Computed values

When AgSr₂O₂Cl [R-3m] is calculated with r2SCAN (remark: doubtful), the harmonic average of the effective mass of holes over crystal directions is 5.773 m_0.
When the magnesium zinc oxide MgZnO₂ [R3m] (-4.5% [11-20] uniaxial strain) is calculated with r2SCAN, the calculated band gap is 2.12 eV. Measurements on Mg0.5Zn0.5O (alloy) find a band gap of 4.5 eV (film).
When PtAgCuAl₃ intermetallic [Pmm2] is calculated with WC, the electronic DOS in a window of about ±0.2 eV centered on the Fermi energy is 0.388 states/eV per atom.
When W₃Zn₂CdGa₆ intermetallic [Fmmm] is calculated with PBEsol, the lowest optical-branch frequency at the BZ center (negative for an imaginary mode) is 55.76 cm⁻¹.
We ran r2SCAN on the lead titanium niobium oxide Pb₂TiNbO₆ [P4/mmm] and found that its V/N is 12.8 Å^3/atom.
We ran r2SCAN+SOC on the francium scandium telluride FrScTe₂ [P6₃/mmc] and found that its formation energy from the elements is -1.44 eV per atom.
We ran HISS+SOC on the silver tin antimonide AgSnSb [F-43m] (+1.5% [001] uniaxial strain) and found that its calculated band gap is 0.00 eV.
When the potassium cerium iron oxide KCe₂FeO₆ [R-3] is calculated with PBEsol+SOC (remark: doubtful: the run may have ended in a false, metastable or unconverged electronic or spin state), the largest local spin magnetic moment μ_spin is 1.150 μ_B and the maximum absolute m_orb over all atomic sites is 0.554 μ_B.
When Li₂Sr₂SSeF₂ [P4mm] is calculated with HSE06, the calculated lowest direct band-gap energy E_dir is 4.317 eV.
When gold [Fm-3m] (-3% [001] uniaxial strain) is calculated with HISS, the electronic DOS in a window of about ±0.2 eV centered on the Fermi energy is 0.220 states/eV per atom, the mean Fermi speed is 17.33 10⁵ m/s, the strain energy is 2.365 meV per atom and the uniaxial stress (tension positive) is -1.298 GPa.
We ran MS0 on Al₄In₂AsPSb₄ [Cm] and found that its V/N is 28.6 Å^3/atom.
We ran HSE06 on Sc₅Rh intermetallic [C2/m] and found that its electronic DOS in a window of about ±0.2 eV centered on the Fermi energy is 0.884 states/eV per atom.
We ran PBEsol on CoPt3 [Pm-3m] (+3% biaxial strain in the (001) plane, other dimensions held) (remark: without LO-TO splitting) and found that its maximum zone-center phonon frequency (no LO-TO splitting) is 177 cm⁻¹.
We ran PBEsol on the potassium sodium titanium telluride K₂Na₂TiTe₄ [C222] (under biaxial strain of -2% in the (100) plane) and found that its V/N is 38.0 Å^3/atom.
When Sn₃Te₂I₂ [C2/m] is calculated with HSE06, the average distance from Te to its 5 nearest neighbors is 3.131 Å.
We ran revTPSS on Be₃CdSe₃Te [R3m] and found that its calculated band gap is 1.81 eV.